Simulation summary

With r2SCAN meta-GGA, we obtain for Li2 O3 Pd1 (C2/m, no. 12) a palladium 4d occupation number per atom of 7.9, a palladium 4d band centre (filled states only, valence band top at zero) of -3.71 eV, an oxygen 2p occupation number per atom of 5.0 and an oxygen 2p band centre (filled states only, valence band top at zero) of -2.76 eV. Calculations on Sr2PdAs2 (C2/m) with r2SCAN+rVV10 yield an optical absorption per unit volume of a small spherical particle in water between 400 and 700 nm of 14 μm²/μm³ and an optical absorption per unit volume of a small spherical particle in water between 700 and 1350 nm of 8.6 μm²/μm³. Calculations on Br6 K1 Ni1 Rh1 (P312, no. 149) with r2SCAN+U+rVV10 yield an electron eff. mass (ab plane) of 6.5 m₀ and a conduction-band effective mass along c of 3.8 m₀. With r2SCAN meta-GGA, we obtain for Y11Co4In9 (Cmmm) a ⟨V_Bader⟩(Y) of 17.5 Å³, a ⟨V_Bader⟩(Co) of 22.8 Å³ and a ⟨V_Bader⟩(In) of 32.3 Å³. Calculations on H2 P1 Se1 U2 (P-3m1, no. 164) with r2SCAN meta-GGA yield a ⟨V_Bader⟩(U) of 19.5 Å³, a ⟨V_Bader⟩(P) of 23.3 Å³, a ⟨V_Bader⟩(H) of 6.4 Å³ and a ⟨V_Bader⟩(Se) of 25.6 Å³. Calculations on CuAu8Al2 (P-1) with r2SCAN meta-GGA yield an average Bader charge of Cu of 0.40 e, an average Bader charge of Au of -0.56 e and an average Bader charge of Al of 2.03 e. Calculations on Y4NiMn3O12 (P-1) with HSE06 hybrid DFT yield a computed energy band gap of 1.66 eV. With r2SCAN meta-GGA, we obtain for ScCoSn (Pnma) a density of electronic states at εF of 0.32 per eV per atom. With r2SCAN meta-GGA, we obtain for Ni2MnGe (Cmcm) an E_form of -0.27 eV atom⁻¹. With r2SCAN meta-GGA, we obtain for Ba1 In3 Ir2 (Cmcm, no. 63) a Fermi-level DOS including spin-orbit effects of 0.48 per eV per atom. Calculations on Au2 Lu2 Sn1 (P4₂/mnm, no. 136) with r2SCAN meta-GGA yield a lutetium 5d occupation number per atom of 2.2, a mean energy of the filled lutetium 5d states measured from the Fermi level of -3.14 eV, a lutetium 4f occupation number per atom of 14, a mean energy of the filled lutetium 4f states measured from the Fermi level of -5.44 eV, a gold 5d occupation number per atom of 9.5 and a mean energy of the filled gold 5d states measured from the Fermi level of -5.49 eV. With r2SCAN meta-GGA, we obtain for Pt5 Sn1 (C2/m, no. 12) a platinum 5d occupation number per atom of 9.0, a mean energy of the filled platinum 5d states measured from the Fermi level of -3.29 eV, a tin 5s occupation number per atom of 1.3, a mean energy of the filled tin 5s states measured from the Fermi level of -8.79 eV, a tin 5p occupation number per atom of 2.6 and a mean energy of the filled tin 5p states measured from the Fermi level of -5.20 eV.